Computed values

1. monoclinic zirconium(IV) oxide (space group P2$_1$/c), defect pair of Mg replacing Zr and F replacing O (MgZr–FO), charge 0, spin 1/2, on the O site with 3 Zr at a mean 2.09 Å, about C1 symmetry, nucleus: Mg with 1 F at 2.06 Å and 6 O at 2.14 to 2.45 Å, part of the defect, 2.18 Å from the atom with the most spin: HSE06 (remark: this charge is never the stable one; the isotropic part lacks core polarization) ²⁵Mg isotropic hyperfine coupling constant 2.13 MHz, axial component b of the ²⁵Mg hyperfine tensor (A$_∥$ = A$_{iso}$ + 2b) -0.27 MHz
2. MgO (space group Fm-3m), Hg on Mg's site, charge +1, spin 1/2, about D4h symmetry, nucleus: Mg with 6 O at 2.06 to 2.14 Å, 3.03 Å from the atom with the most spin, mean of 4 alike: r2SCAN on HSE06 geometries (remark: the isotropic part lacks core polarization) ²⁵Mg isotropic hyperfine coupling constant 0.98 MHz, axial component b of the ²⁵Mg hyperfine tensor (A$_∥$ = A$_{iso}$ + 2b) 0.06 MHz